Computed values

We ran r2SCAN on LaRh6GeSi3 (P-6m2) and found that its electric field gradient V_zz at La is -6.29 ×10²¹ V/m², its quadrupole asymmetry parameter for lanthanum is 0.00, its magnitude of the La quadrupole coupling constant is 31.3 MHz, its highest La NQR frequency is 6.71 MHz, its electric field gradient V_zz at Ge is 2.37 ×10²¹ V/m² and its quadrupole asymmetry parameter for germanium is 0.00.

We ran r²SCAN+rVV10 on YNiTe2 (P2/m) and found that its electric field gradient V_zz at Ni is 5.17 ×10²¹ V/m², its quadrupole asymmetry parameter for nickel is 0.25, its magnitude of the Ni quadrupole coupling constant is 20.2 MHz and its highest Ni NQR frequency is 10.2 MHz.

When Sc6GeAs5 (C2/m) is calculated with r2SCAN, the electric field gradient V_zz at Ge is 1.16 ×10²¹ V/m², the quadrupole asymmetry parameter for germanium is 0.17, the magnitude of the Ge quadrupole coupling constant is 5.50 MHz and the highest Ge NQR frequency is 0.915 MHz.

We ran r2SCAN on Ag3GaAl6 (P-3m1) and found that its electric field gradient V_zz at Ga is -2.91 ×10²¹ V/m², its quadrupole asymmetry parameter for gallium is 0.00, its magnitude of the Ga quadrupole coupling constant is 12.0 MHz and its highest Ga NQR frequency is 6.02 MHz.

When CsK(BH4)2 (R-3m) is calculated with r2SCAN, the electric field gradient V_zz at Cs is -2.09 ×10²¹ V/m², the quadrupole asymmetry parameter for cesium is 0.00, the magnitude of the Cs quadrupole coupling constant is 0.174 MHz, the highest Cs NQR frequency is 0.037 MHz, the electric field gradient V_zz at K is 0.028 ×10²¹ V/m² and the quadrupole asymmetry parameter for potassium is 0.00.

When PbGa2O4 (Ama2) is calculated with r2SCAN, the electric field gradient V_zz at Pb is -32.8 ×10²¹ V/m², the quadrupole asymmetry parameter for lead is 0.04, the electric field gradient V_zz at Ga is 3.02 ×10²¹ V/m², the quadrupole asymmetry parameter for gallium is 0.64, the magnitude of the Ga quadrupole coupling constant is 12.5 MHz and the highest Ga NQR frequency is 6.65 MHz.

When K2Ni(CO3)2·4H2O (P2_1/c) is calculated with r²SCAN+U+rVV10, the electric field gradient V_zz at K is 1.77 ×10²¹ V/m², the quadrupole asymmetry parameter for potassium is 0.04, the magnitude of the K quadrupole coupling constant is 2.58 MHz, the highest K NQR frequency is 1.29 MHz, the electric field gradient V_zz at Ni is 1.18 ×10²¹ V/m² and the quadrupole asymmetry parameter for nickel is 0.72.

When W4Mo5 (I4/mmm) is calculated with r2SCAN, the electric field gradient V_zz at W is -1.64 ×10²¹ V/m² and the quadrupole asymmetry parameter for tungsten is 0.20.

When C10H12Cl2N2Si (C2/c) is calculated with r²SCAN+rVV10, the electric field gradient V_zz at Cl is 12.6 ×10²¹ V/m², the quadrupole asymmetry parameter for chlorine is 0.05, the magnitude of the Cl quadrupole coupling constant is 25.0 MHz and the highest Cl NQR frequency is 12.5 MHz.

When TlCuMnTeSe2 (P2_1/m) is calculated with r2SCAN, the electric field gradient V_zz at Tl is 5.58 ×10²¹ V/m², the quadrupole asymmetry parameter for thallium is 0.38, the electric field gradient V_zz at Cu is 1.06 ×10²¹ V/m², the quadrupole asymmetry parameter for copper is 0.48, the magnitude of the Cu quadrupole coupling constant is 5.66 MHz and the highest Cu NQR frequency is 2.94 MHz.

When Y2Pt2Al (C2/c) is calculated with r2SCAN, the electric field gradient V_zz at Y is 5.42 ×10²¹ V/m², the quadrupole asymmetry parameter for yttrium is 0.71, the electric field gradient V_zz at Al is -1.64 ×10²¹ V/m², the quadrupole asymmetry parameter for aluminum is 0.36, the magnitude of the Al quadrupole coupling constant is 5.83 MHz and the highest Al NQR frequency is 1.71 MHz.

When Pd3Au3Te8 (R-3m) is calculated with r²SCAN+rVV10, the electric field gradient V_zz at Pd is -2.63 ×10²¹ V/m², the quadrupole asymmetry parameter for palladium is 0.08, the magnitude of the Pd quadrupole coupling constant is 42.0 MHz and the highest Pd NQR frequency is 12.6 MHz.

We ran r2SCAN on LaTi2Sn (Cmcm) and found that its electric field gradient V_zz at La is 2.06 ×10²¹ V/m², its quadrupole asymmetry parameter for lanthanum is 0.08, its magnitude of the La quadrupole coupling constant is 10.3 MHz, its highest La NQR frequency is 2.20 MHz, its electric field gradient V_zz at Sn is 5.76 ×10²¹ V/m² and its quadrupole asymmetry parameter for tin is 0.07.

We ran r²SCAN+rVV10 on Ag3Cl3F (Cmcm) and found that its electric field gradient V_zz at F is 12.3 ×10²¹ V/m² and its quadrupole asymmetry parameter for fluorine is 0.53.

We ran r2SCAN on Sr2MgCrN4 (Pmmn) and found that its electric field gradient V_zz at Sr is 10.1 ×10²¹ V/m², its quadrupole asymmetry parameter for strontium is 0.54, its magnitude of the Sr quadrupole coupling constant is 74.8 MHz, its highest Sr NQR frequency is 12.2 MHz, its electric field gradient V_zz at Mg is -1.18 ×10²¹ V/m² and its quadrupole asymmetry parameter for magnesium is 0.17.

When Ta2Mn3Co (R-3m) is calculated with r2SCAN, the electric field gradient V_zz at Ta is -4.01 ×10²¹ V/m², the quadrupole asymmetry parameter for tantalum is 0.00, the magnitude of the Ta quadrupole coupling constant is 307 MHz, the highest Ta NQR frequency is 65.9 MHz, the electric field gradient V_zz at Mn is -3.15 ×10²¹ V/m² and the quadrupole asymmetry parameter for manganese is 0.12.

When Y2Mo3Si4 (P2_1/c) is calculated with r2SCAN, the electric field gradient V_zz at Y is 3.43 ×10²¹ V/m² and the quadrupole asymmetry parameter for yttrium is 0.61.

When Sr2PdGe2 (C2/m) is calculated with r2SCAN, the electric field gradient V_zz at Pd is 13.3 ×10²¹ V/m², the quadrupole asymmetry parameter for palladium is 0.22, the magnitude of the Pd quadrupole coupling constant is 212 MHz and the highest Pd NQR frequency is 62.9 MHz.

When Cu2NiO4 (I41/a) is calculated with r²SCAN+U, the electric field gradient V_zz at Cu is -7.88 ×10²¹ V/m², the quadrupole asymmetry parameter for copper is 0.28, the magnitude of the Cu quadrupole coupling constant is 41.9 MHz, the highest Cu NQR frequency is 21.2 MHz, the electric field gradient V_zz at Ni is 10.2 ×10²¹ V/m² and the quadrupole asymmetry parameter for nickel is 0.00.

We ran r2SCAN on Pd2AuAs (Cmcm) and found that its electric field gradient V_zz at As is -9.45 ×10²¹ V/m², its quadrupole asymmetry parameter for arsenic is 0.43, its magnitude of the As quadrupole coupling constant is 71.1 MHz and its highest As NQR frequency is 36.6 MHz.

We ran r2SCAN on tricopper silicide (Cu3Si) (Pmm2) and found that its electric field gradient V_zz at Si is 2.12 ×10²¹ V/m² and its quadrupole asymmetry parameter for silicon is 0.68.

When Ba2Pd6ZnB (R-3m) is calculated with r2SCAN, the electric field gradient V_zz at Ba is -2.70 ×10²¹ V/m², the quadrupole asymmetry parameter for barium is 0.00, the magnitude of the Ba quadrupole coupling constant is 15.4 MHz, the highest Ba NQR frequency is 7.71 MHz, the electric field gradient V_zz at Pd is -7.96 ×10²¹ V/m² and the quadrupole asymmetry parameter for palladium is 0.39.

We ran r²SCAN+rVV10 on indium monosulfide (InS) (C2/m) and found that its electric field gradient V_zz at In is -17.3 ×10²¹ V/m², its quadrupole asymmetry parameter for indium is 0.29, its magnitude of the In quadrupole coupling constant is 323 MHz, its highest In NQR frequency is 53.4 MHz, its electric field gradient V_zz at S is -3.13 ×10²¹ V/m² and its quadrupole asymmetry parameter for sulfur is 0.38.

We ran r2SCAN on RhCuIn2 (P4/mmm) and found that its electric field gradient V_zz at Rh is -0.57 ×10²¹ V/m², its quadrupole asymmetry parameter for rhodium is 0.00, its electric field gradient V_zz at Cu is 0.53 ×10²¹ V/m², its quadrupole asymmetry parameter for copper is 0.00, its magnitude of the Cu quadrupole coupling constant is 2.84 MHz and its highest Cu NQR frequency is 1.42 MHz.

We ran r²SCAN+U on U2O2Cl5 (Cmmm) and found that its electric field gradient V_zz at O is 2.65 ×10²¹ V/m², its quadrupole asymmetry parameter for oxygen is 0.03, its magnitude of the O quadrupole coupling constant is 1.64 MHz and its highest O NQR frequency is 0.492 MHz.

We ran r²SCAN+rVV10 on ZnGa2Te2S2 (C2) and found that its electric field gradient V_zz at Zn is -1.59 ×10²¹ V/m², its quadrupole asymmetry parameter for zinc is 0.49, its magnitude of the Zn quadrupole coupling constant is 4.70 MHz, its highest Zn NQR frequency is 1.35 MHz, its electric field gradient V_zz at Te is -29.0 ×10²¹ V/m² and its quadrupole asymmetry parameter for tellurium is 0.60.

When Hf2TiNi2Pd2As4 (Pm) is calculated with r2SCAN, the electric field gradient V_zz at Ti is -2.29 ×10²¹ V/m², the quadrupole asymmetry parameter for titanium is 0.48, the magnitude of the Ti quadrupole coupling constant is 13.7 MHz and the highest Ti NQR frequency is 2.86 MHz.

We ran r2SCAN on SrFeN3 (Cmcm) and found that its electric field gradient V_zz at Sr is 3.76 ×10²¹ V/m², its quadrupole asymmetry parameter for strontium is 0.69, its magnitude of the Sr quadrupole coupling constant is 27.7 MHz, its highest Sr NQR frequency is 4.43 MHz, its electric field gradient V_zz at Fe is -3.81 ×10²¹ V/m² and its quadrupole asymmetry parameter for iron is 0.14.

When Y8C3Se3S (R-3m) is calculated with r2SCAN, the electric field gradient V_zz at C is -0.36 ×10²¹ V/m², the quadrupole asymmetry parameter for carbon is 0.41, the electric field gradient V_zz at Se is -4.45 ×10²¹ V/m², the quadrupole asymmetry parameter for selenium is 0.17, the electric field gradient V_zz at S is -0.13 ×10²¹ V/m² and the quadrupole asymmetry parameter for sulfur is 0.00.

When RbFeCrTe3 (P2_1/m) is calculated with r²SCAN+rVV10, the electric field gradient V_zz at Rb is -2.77 ×10²¹ V/m², the quadrupole asymmetry parameter for rubidium is 0.52, the magnitude of the Rb quadrupole coupling constant is 8.95 MHz, the highest Rb NQR frequency is 4.67 MHz, the electric field gradient V_zz at Fe is -3.97 ×10²¹ V/m² and the quadrupole asymmetry parameter for iron is 0.58.

When ScCoIr (Imma) is calculated with r2SCAN, the electric field gradient V_zz at Sc is -0.90 ×10²¹ V/m², the quadrupole asymmetry parameter for scandium is 0.81, the magnitude of the Sc quadrupole coupling constant is 4.81 MHz, the highest Sc NQR frequency is 0.958 MHz, the electric field gradient V_zz at Co is -4.43 ×10²¹ V/m² and the quadrupole asymmetry parameter for cobalt is 0.73.

When ScFe3B2 (P6/mmm) is calculated with r2SCAN, the electric field gradient V_zz at B is -0.97 ×10²¹ V/m², the quadrupole asymmetry parameter for boron is 0.00, the magnitude of the B quadrupole coupling constant is 0.954 MHz and the highest B NQR frequency is 0.477 MHz.